First-principles data

HfV3Si8 (Amm2) / PET-OMAD-S (machine-learned potential) / lowest ω_opt(Γ) (< 0 if imaginary) 138.4 cm^-1
ZnTe (F-43m), +2% biaxial strain in the (111) plane, other dimensions held / GW (G₀W₀@PBE) / theoretical bandgap energy 1.65 eV; vs observed: unstrained ZnTe (cubic, F-43m): band gap = 2.25 eV (300 K)
PbMnCl2I2, freestanding sheet, biaxial strain ε∥ = +2.4% / DFT (PBEsol) / reciprocal of the direction-averaged inverse hole effective mass 2.009 mₑ / largest atomic spin magnetic moment 4.418 Bohr magnetons / E_strain 5.297 meV/atom / average in-plane stress σ2D (+ tensile, − compressive) 0.752 N/m
Ag2FCl (No. 123) / PBE+D3(BJ) (remark: doubtful: the gap is so narrow that the bands may be inverted) / reciprocal of the direction-averaged inverse hole effective mass 0.622 mₑ
Cd4Hg2SeS5 (P3m1), +3% biaxial strain in the (11-20) plane / DFT (PBEsol) / volume 26.2 Å³ per atom
Sr2TiReO6 (No. 225) / DFT (r2SCAN) / near-Fermi-level density of states (DOS, window half-width ≈ 0.2 eV) 0.274 states/eV per atom / spin polarization near the Fermi level 33.38 % / largest atomic spin magnetic moment 1.611 Bohr magnetons
ZrSi3O8 (No. 115) / DFT (PBE) / theoretical bandgap energy 3.53 eV
ordered W0.5Mo0.5O2 (No. 8), 1.5 GPa / PET-OMat-S+D3(BJ) (machine-learned potential) / volume 11.4 Å³ per atom
Cu2AlSn (No. 187), in the unit cell of Au2AlSn / DFT (PBE) / average vF 10.45 10⁵ m/s
MnFePtNi (No. 47) / DFT-LDA / magnetization M 0.00 μ_B/atom
GaAs (P63/mmc) / GFN1-xTB (tight binding) / lowest ω_opt(Γ) (< 0 if imaginary) 75.39 cm^-1
YLuO3 (No. 155), (11-20)-plane biaxial strain: +1% / DFT (PBE) / theoretical minimum direct energy gap 4.325 eV
MgCdZn2S4 (Amm2), +1.2% biaxial strain in the (010) plane / HSE06@PBE / theoretical bandgap energy 2.89 eV
In7GaTeSe7 (P3m1), +3.6% shear strain between [11-20] and [0001] / PBE+D3 / theoretical bandgap energy 0.16 eV
TiOsSb (No. 157) / MACE-MPA-0 (machine-learned potential) (remark: without LO-TO splitting) / top zone-centre optical mode 241 cm^-1
Si3C5 (No. 215) / GW (G₀W₀@PBE) / theoretical bandgap energy 2.18 eV
Ca2PbH6 (No. 164) / SevenNet-0 (machine-learned potential) / volume 13.4 Å³ per atom
Ga2Al2B3As7 (No. 119), 10 GPa / PBE+D3 / theoretical bandgap energy 0.50 eV
HfSSe (No. 164) / DFT-LDA (remark: without LO-TO splitting) / top zone-centre optical mode 321 cm^-1
Ni2TlAl (No. 123) / DFT (PBE) (remark: without LO-TO splitting) / top zone-centre optical mode 230 cm^-1
HfSnC2O8 (No. 119), 1.5 GPa / vdW-DF-cx / volume 9.4 Å³ per atom
Fe2CoNiB4 (Pm) / DFT (PBEsol) / near-Fermi-level density of states (DOS, window half-width ≈ 0.2 eV) 0.526 states/eV per atom / spin polarization near the Fermi level -59.47 % / largest atomic spin magnetic moment 0.710 Bohr magnetons
MgScPtSi (No. 186), uniaxial strain ∥ [1-100]: -1.5% / DFT (PBEsol) / average lateral strain 0.476 %
WRuGeSi3 (No. 99) / SevenNet-l3i5 (machine-learned potential) / lowest ω_opt(Γ) (< 0 if imaginary) 104.1 cm^-1